Computed values

According to HSE06 hybrid DFT, W on Ga's site with added H near the interface of amorphous SiO2 on amorphous InGaZnO4 (model 2) (2.5 Å into the amorphous InGaZnO4 from interface 1) (remark: one site in one model; includes a wider rearrangement of the stack; the passivant doesn't stay bonded at the defect; an unsure charge correction; its depth differs with its charge; not checked against measurements) has an Eb (positive if bound) vs. interstitial H 5.0 Å into amorphous InGaZnO4, EF at the valence band maximum of amorphous InGaZnO4 of 0.72 eV and an Eb(H) referenced to H interstitial 5.0 Å inside a-InGaZnO4, bound > 0, EF = EC of a-InGaZnO4 of 0.72 eV.